{"formula": "ZB gallium arsenide", "case": "complex formed by B substituting for Ga and O substituting for As, charge +1, atom: O with 1 B at 1.32 Å and 1 Ga at 1.99 Å, part of the defect", "xc": "r²SCAN", "Bader charge of O (ground state) [e]": -1.49}
{"formula": "vapor-phase conversion of SiHCl₃ and BH₃ into SiH₂Cl₂ and BH₂Cl by exchange of ligands", "xc": "PW6B95-D3(BJ)//ωB97X-D3(BJ)", "remark": "not checked against measurements", "activation enthalpy at 298 K (from separated reactants, singlet path) [kJ/mol]": 35.2}
{"formula": "amorphous InGaZnO₄ with a low mass density of 5.53 g cm⁻³", "case": "O atom (neighbours In at 2.06 Å (which has 5 O), In at 2.08 Å (5 O), In at 2.11 Å (5 O); 2.65 Å from the defect) at interstitial H (charge 0; as H on metal; nearest metals In at 2.1 Å, In at 2.7 Å, In at 2.8 Å, Zn at 3.0 Å and In at 3.4 Å)", "xc": "HSE06 on r²SCAN geometries", "remark": "a learned potential made the glass; this form is never the stable one in HSE06", "net s spin on the atom (in its PAW sphere) [electrons]": 0.001, "net p spin on the atom (in its PAW sphere) [electrons]": 0.019}
{"formula": "gas-phase reaction e + NbCl₅(CO) → CO⁺ + NbCl₅ + 2e", "xc": "PBE0-D3(BJ)//ωB97X-D3(BJ)", "remark": "not checked against measurements", "thermochemical threshold energy at 0 K [eV]": 14.36}
{"formula": "breaking of the Al-N bond in [Al(OH)₃-NH₂]⁻ (a model cluster for AlN under alkaline conditions) by HF in aqueous solution", "case": "3 additional explicit waters, etchant concentration 1 mol/L, via initial coordination of the entering group to the metal", "xc": "LC-ωPBE-D3(BJ)/SMD//B3LYP-D4", "remark": "this method missed its lab check; the metal has fewer neighbors than in many solids, so may react far more easily than its film; the metal may hold too few waters; ωB97M-V's barriers on metals are below measured ones", "Gibbs energy barrier at 25 °C (largest rise from the reactants or any minimum reached first) [kJ/mol]": 16.2, "log10 of the Eyring rate per bond in s⁻¹ (25 °C, 1 mol/L of etchant)": 9.9}
{"formula": "polar orthorhombic (Pca21) ZrO2 with Sr on 6.25% of the cation sites and compensating vacancies on 3.12% of the O sites", "case": "stress-free, one quasi-random Zr30Sr2O62 cell, single domain, axis 1 the long one and 3 along the polarization as counted from fluorite", "xc": "HSE06", "remark": "not checked against measurements", "elastic constant C11 [GPa]": 316, "elastic constant C22 [GPa]": 348, "elastic constant C33 [GPa]": 357, "elastic constant C23 [GPa]": 115, "elastic constant C13 [GPa]": 97, "elastic constant C12 [GPa]": 122}
{"formula": "the gas-phase reaction Co(mmp)3 → Co(mmp)2 + mmp", "case": "mmp: 1-methoxy-2-methyl-2-propoxo", "xc": "a collision-limit estimate on ωB97M(2)//PBE0-D3(BJ)", "remark": "not checked against measurements; a ground state's spin is unsure", "log10 of an upper bound on the high-pressure rate constant in s⁻¹ (200 °C)": -0.7, "log10 of an upper bound on the high-pressure rate constant in s⁻¹ (300 °C)": 3.1, "log10 of an upper bound on the high-pressure rate constant in s⁻¹ (400 °C)": 5.8}
{"formula": "pair of neutral V and W atoms in vacuum", "case": "pair energy minus the sum of the isolated-atom energies, lowest state found", "xc": "scalar-relativistic r²SCAN", "remark": "not checked against measurements", "interaction energy (0.3 Å apart) [eV]": 9476.7, "interaction energy (0.35 Å apart) [eV]": 6315.7, "interaction energy (0.4 Å apart) [eV]": 4300.9, "interaction energy (0.45 Å apart) [eV]": 2994.7, "interaction energy (0.5 Å apart) [eV]": 2139.9, "interaction energy (0.6 Å apart) [eV]": 1161.2}